## CdBeO2 [I-42d, no. 122], -1% uniaxial deformation along [100]
HSE06 results
theoretical VBM–CBM gap: 2.88 eV

## CdPb3S2Se2 [R3m, no. 160], -3% uniaxial deformation along [11-20]
HSE06 results
remark: without LO-TO splitting
top zone-centre optical mode: 248 cm⁻¹

## Cs2AgTlF6 [Fm-3m]
r2SCANh results
V/N: 19.2 Å3/atom

## NiTiLaAs2 [I-4m2, no. 119]
PET-OMat-S (machine-learned potential) results
single-crystal elastic constant C44: 31.56 GPa
polycrystalline Poisson's ratio ν (Hill average): 0.331
longitudinal wave velocity of the polycrystalline aggregate: 4.415 km s⁻¹
polycrystalline transverse sound velocity: 2.219 km s⁻¹
Debye temperature from elastic constants: 274.9 K

## Bi3AuCu2Ca6 [Immm, no. 71]
HSE06 results
ΔE_f: -0.64 eV/atom

## HgCd2SeTe2 [Cm, no. 8]
HSE06 results
ΔE_f: -0.53 eV/atom

## ZnAg [P-3m1]
optPBE-vdW results
density of electronic states g(E) within roughly 0.2 eV on either side of the Fermi level: 0.302 states/eV per atom
average Fermi velocity: 9.937 10⁵ m/s

## Cd3ZnIr2Sr2 [Pm, no. 6]
PBEsol results
V/N: 23.9 Å3/atom